At the r2SCAN-D4//ωB97X-D3(BJ) level, the gas-phase electron-impact dissociative ionization C₂F + e⁻ → F⁺ + C2 + 2e⁻ (parent molecule: fluoroethynyl radical) (remark: not checked against measurements) shows a thermodynamic threshold (T = 0 K) of 22.49 eV.
At the B2GP-PLYP-D3(BJ)//ωB97X-D3(BJ) level, the gas-phase dissociative electron attachment e⁻ + MoBr(CO)2 → MoBr(CO)⁻ + CO (remark: not checked against measurements; a ground state's spin is unsure) shows a thermodynamic threshold (T = 0 K) of 0.06 eV.
At the ωB97M-V//ωB97X-D3(BJ) level, the gas-phase ion-pair formation e⁻ + Mg(iPr-amd) → Mg⁺ + iPr-amd⁻ + e⁻ (iPr-amd: N,N'-diisopropylacetamidinato) (remark: not checked against measurements) shows a thermodynamic threshold (T = 0 K) of 8.08 eV.
At the B2GP-PLYP-D3(BJ)//ωB97X-D3(BJ) level, the gas-phase dissociative electron attachment e⁻ + Si(nPr)(OMe) → Si(nPr)⁻ + OCH3 (remark: not checked against measurements) shows a thermodynamic threshold (T = 0 K) of 3.86 eV.
According to PBE0-D3(BJ)//ωB97X-D3(BJ), the gas-phase dissociative ionization e⁻ + Sn(iPr)(NMe2) → Sn(iPr) + NMe2⁺ + 2 e⁻ (remark: not checked against measurements; a ground state's spin is unsure; the ion is taken intact, though it has a lower isomer) has a thermodynamic threshold (T = 0 K) of 11.30 eV.
At the B2GP-PLYP-D3(BJ)//ωB97X-D3(BJ) level, the gas-phase dissociative electron attachment e⁻ + AlMe3(py) → AlMe3⁻ + pyridine (py: pyridine) (remark: not checked against measurements) shows a thermodynamic threshold (T = 0 K) of 1.24 eV.
According to PBE0-D3(BJ)//ωB97X-D3(BJ), the reaction SiF₄(thf)(g) + e⁻ → SiF₃(thf)(g) + F⁻(g) (thf: tetrahydrofuran) (remark: not checked against measurements) has a thermodynamic threshold (T = 0 K) of 3.36 eV.
At the ωB97M-V//ωB97X-D3(BJ) level, the gas-phase dissociative ionization e⁻ + HfCpCl → HfCp⁺ + Cl + 2 e⁻ (remark: not checked against measurements; a ground state's spin is unsure; spin-contaminated) shows a thermodynamic threshold (T = 0 K) of 11.48 eV.